DFT results

an adlayer of CH3CH(CH3)O on Si/Ti-terminated C54-TiSi2(131) (axes a < b < c), 1.11 nm² cell
functional: rev-vdW-DF2
work function of the adsorbate-covered surface at 3.6 per nm²: 3.56 eV
layer-averaged Bader charge of the adsorbates at a surface density of 3.6 nm⁻²: -0.61 e
work function of the adsorbate-covered surface at 4.5 per nm²: 3.38 eV
layer-averaged Bader charge of the adsorbates at a surface density of 4.5 nm⁻²: -0.66 e
work function of the adsorbate-covered surface at 5.4 per nm²: 3.16 eV
layer-averaged Bader charge of the adsorbates at a surface density of 5.4 nm⁻²: -0.69 e

pristine Cu(111), inhibitor layer of FC6H4NH2 (bound by FC6H4NH2 → C6H5NF* + ½ H2), 1.48 nm² cell, 0.7 molecules per nm²
functional: r2SCAN+rVV10
work function Φ: 4.42 eV

cubic Al₃Sc (scandium trialuminide) [Pm3̄m, no. 221], unsupported (100) film with a thickness of 1.02 nm, made, 5 atomic layers, both faces Al-terminated
functional: RPBE on rescaled r2SCAN geometries
remark: this method missed its lab check on elements' work functions
work function: 4.27 eV

an adlayer of atomic Al on Mo(111), 1.2 nm² cell
functional: rev-vdW-DF2
work function of the adsorbate-covered surface at 0.8 per nm²: 4.33 eV
layer-averaged Bader charge of the adsorbates at a surface density of 0.8 nm⁻²: 0.37 e
work function of the adsorbate-covered surface at 5.8 per nm²: 4.72 eV
layer-averaged Bader charge of the adsorbates at a surface density of 5.8 nm⁻²: 0.48 e
work function of the adsorbate-covered surface at 6.7 per nm²: 4.64 eV
layer-averaged Bader charge of the adsorbates at a surface density of 6.7 nm⁻²: 0.44 e

hexagonal WC (tungsten monocarbide) [P6̄m2, no. 187], freestanding NW (wire axis ∥ [21̄1̄0], D = 1.54 nm), 52 atoms per repeat, as W26C26
functional: r2SCAN meta-GGA
remark: this method missed its lab check on elements' work functions; magnetic here, unlike the bulk, perhaps spuriously
work function: 4.74 eV

bare Ru(0001), full inhibitor layer of 2,2,6,6-tetramethyl-3,5-heptanedione (enol) (bound by Hthd → C11H19O2* + ½ H2), 1.57 nm² cell, 1.9 molecules per nm²
functional: r2SCAN+rVV10
work function Φ: 3.29 eV

CO adlayer on the Si-terminated HfSi(210) surface (b < c < a), 1.07 nm² cell
functional: rev-vdW-DF2
work function of the adsorbate-covered surface at 0.9 per nm²: 4.67 eV
layer-averaged Bader charge of the adsorbates at a surface density of 0.9 nm⁻²: -0.93 e
work function of the adsorbate-covered surface at 3.7 per nm²: 5.26 eV
layer-averaged Bader charge of the adsorbates at a surface density of 3.7 nm⁻²: -0.92 e
work function of the adsorbate-covered surface at 5.6 per nm²: 5.34 eV
layer-averaged Bader charge of the adsorbates at a surface density of 5.6 nm⁻²: -0.32 e

initially bare CoSi2(111), ending in a Si-Co-Si trilayer, after adsorbing 24.6 H per nm², 1.10 nm² cell
functional: r2SCAN+rVV10
remark: a rebuilt layer, which a real surface needn't reach
work function Φ: 4.66 eV
work function shift with respect to the unmodified surface: -0.68 eV